Simulation summary

crystal  symmetry  system  theory  remark  result
AlBNP  P6̄m2, #187  -2% biaxial strain in the (0001) plane  PBE+D3(BJ)  -  strain energy 22.53 meV/atom; avg. in-plane stress (+ = tension) -13.45 GPa
Na₃SrYSe₄ (sodium strontium yttrium selenide)  P4̄3m, #215  -  DFT (PBE)  -  enthalpy of formation -1.27 eV per atom
HgSnF₆ (mercury tin fluoride)  P4/mmm, #123  -  SevenNet-l3i5 (machine-learned potential)  doubtful: it includes the strain energy of another functional's geometry  enthalpy of formation -1.98 eV per atom
TaRuCoPt intermetallic  P4mm, #99  -  DFT (PBE)  -  enthalpy of formation -0.16 eV per atom
BiCoO2S  Pmm2  -  SCAN  -  calculated bandgap 0.26 eV
Bi₂FeAlO₆ (bismuth iron aluminum oxide)  R3, #146  +3% biaxial strain in the (0001) plane  DFT (PBEsol)  not the ground state; doubtful: two programs disagree under PBEsol  electron effective mass m* 4.49 m₀
MnFeCo₂Ni₄ intermetallic  C2/m, #12  -1.2% uniaxial strain along [001]  DFT (PBEsol)  -  cell length a 8.550 angstrom; lattice parameter b 4.918 angstrom; unit cell dimension c 4.893 angstrom; volumetric mass density 9.110 g/cc; average nearest-neighbor distance 2.446 angstrom; shortest Mn–neighbor distance in the first coordination shell 2.446 angstrom
Al₅GaPAs₅  Cm, #8  on the lattice of InAl5PAs5  DFT-LDA  doubtful  electron effective mass m* 0.10 m₀